Computed values

crystal  symmetry  case  functional  γ<sub>surf</sub> [J m⁻²]
orthorhombic Hg<sub>3</sub>STe<sub>2</sub>  No. 44  (0 1 0) surface plane, 6.7 Å thick film  r2SCAN meta-GGA  0.17